Computed values

crystal; symmetry; system; functional; result
ScGa4N5; Pmn2_1; -; DFT (r2SCAN); volume per atom 11 Å3/atom
Ti3CrAl2N2; P63/mmc; -; DFT (r2SCAN); B0 153 GPa
Cs2Se; Pnma; -; hybrid DFT (HSE06); calculated band gap 2.8 eV
Ta13Ge2; Pnnm; non-spin-polarized; DFT (r2SCAN); "calculated density 15.62 g/cm³; cohesive energy of the solid 7.55 eV atom⁻¹; density of states at the Fermi energy 0.713 per eV per atom"